First-principles data

compound  space group  functional  average QTAIM charge of N [e]  average QTAIM charge of H [e]  average QTAIM charge of Cu [e]  average QTAIM charge of C [e]  average QTAIM charge of O [e]  average QTAIM charge of F [e]
C16H10CuF6N2O2  P-1  r²SCAN+rVV10  -1.30  0.08  1.17  0.44  -1.20  -0.68